DFT results

PET-MAD (a learned potential, grain ang: 18, relaxed ang: 14) run on a (10-15) grain boundary in Ru with its roomy atom taken out finished: per-defect segregation energy = -0.344 eV, interfacial energy of the grain boundary = 2.55 J m-2, excess volume per unit grain boundary area = 0.558 angstrom
PET-MAD (a learned potential) run on Σ = 3 (112) boundary in molybdenum with S_Mo at the site of small free volume finished: per-defect segregation energy = -1.17 eV, interfacial energy of the grain boundary = -0.956 J m-2, excess volume per unit grain boundary area = 1.04 angstrom
r²SCAN run on S-doped Cu Σ5(310) GB (interstitial site 2) finished: per-defect segregation energy = -0.97 eV, interfacial energy of the grain boundary = 0.199 J m-2, excess volume per unit grain boundary area = 1.04 angstrom, RA product = 0.8918 fΩ m²
PET-MAD (a learned potential) run on (202̄1) grain boundary in ruthenium with sulfur replacing the host atom at the compressed site finished: per-defect segregation energy = -0.162 eV, interfacial energy of the grain boundary = 0.716 J m-2, excess volume per unit grain boundary area = 0.584 angstrom